Simulation summary

[DFT (PBE)] W2MoSi6 (C222), +1% biaxial strain in the (001) plane: longest Si–neighbour distance in the first coordination sphere = 2.726 Å, perpendicular strain ε_⊥ along the (001) normal = -0.643 %
[DFT (r2SCAN)] GeSi3C3Sn (Pm), +1.5% uniaxial strain along [001]: longest Si–neighbour distance in the first coordination sphere = 2.050 Å, mean ε_trans = -0.300 %
[DFT (PBEsol)] Ni₄CoSi₁₀ (No. 71), +1% biaxial strain in the (010) plane: longest Si–neighbour distance in the first coordination sphere = 2.689 Å, perpendicular strain ε_⊥ along the (010) normal = -1.220 %
[DFT (PBE)] Si₂N₂O (No. 36), +1% uniaxial strain along [010]: longest Si–neighbour distance in the first coordination sphere = 1.746 Å, mean ε_trans = -0.170 %
[DFT (PBEsol)] ordered Ge₀.₅Si₀.₅O₂ (No. 20): longest Si–neighbour distance in the first coordination sphere = 1.630 Å
[DFT (PBE)] FeB-type TiSi (No. 62), at 5 GPa: longest Si–neighbour distance in the first coordination sphere = 2.738 Å, ΔV/V_0 = -3.182 %
[DFT (PBEsol)] orthorhombic tridymite (SiO₂) (No. 20), +3% uniaxial strain along [010]: longest Si–neighbour distance in the first coordination sphere = 1.621 Å, mean ε_trans = -0.619 %
[DFT (PBE)] NiSi (Pmmn), +2.4% uniaxial strain along [010]: longest Si–neighbour distance in the first coordination sphere = 2.687 Å, mean ε_trans = -1.107 %
[DFT (PBEsol)] CdLi₂SiO₄ (No. 12), -1.2% biaxial strain in the (001) plane: longest Si–neighbour distance in the first coordination sphere = 1.871 Å, perpendicular strain ε_⊥ along the (001) normal = 0.681 %
[DFT (PBEsol)] ScLuSi₂O₇ (No. 5), +3% biaxial strain in the (001) plane: longest Si–neighbour distance in the first coordination sphere = 1.647 Å, perpendicular strain ε_⊥ along the (001) normal = -3.140 %
[DFT (r2SCAN)] SnSi₂CGe₂ (No. 8), +1.2% biaxial strain in the (001) plane: longest Si–neighbour distance in the first coordination sphere = 2.093 Å, perpendicular strain ε_⊥ along the (001) normal = -0.732 %
[DFT (PBE)] GeSi₂O₆ (No. 5), -0.75% biaxial strain in the (100) plane: longest Si–neighbour distance in the first coordination sphere = 1.647 Å, perpendicular strain ε_⊥ along the (100) normal = 0.436 %